First-principles data

[HSE] MoAs2 [Cmc21], neutral As vacancy (5-fold site), 36-atom cell, As-rich (remark: doubtful: it includes the strain energy of another functional's geometry): defect formation enthalpy ΔH_f = 3.7 eV
[r2SCAN+SOC] CaPt2In7 [I4/mmm], V_In^{0} (12-fold site), 30-atom host supercell, chemical potentials taken from the elemental phases (remark: doubtful: it includes the strain energy of another functional's geometry): defect formation enthalpy ΔH_f = 1.2 eV
[LDA] Ru2NiCu [P4/mmm]: electronic density of states near the Fermi level (within about 0.2 eV) = 1.163 states/eV per atom, average v_F = 3.244 10⁵ m/s
[r²SCAN] Sr2AlBiO6 [P21/c], neutral O vacancy (site 3 of 3), 40-atom cell, from the pure elements: defect formation enthalpy ΔH_f = 2.1 eV
[MACE-MPA-0 (machine-learned potential)] RuCu4Ni4 [I4/mmm]: elastic Debye temperature θ_D = 402.9 K
[HSEsol] Sc4SnBiN2 [P-6m2], neutral Sc-on-Bi antisite, 32-atom cell: electronic density of states near the Fermi level (within about 0.4 eV) = 0.384 states/eV per atom
[GGA-PBEsol] CuCoCl3Br [P1] (remark: doubtful): lattice parameter a = 5.525 Å, lattice parameter b = 5.585 Å
[r²SCAN] MgV4O10 [P-1]: calculated largest energy gap near the Fermi level = 1.491 eV, calculated gap between the highest occupied and lowest unoccupied levels = 0.601 eV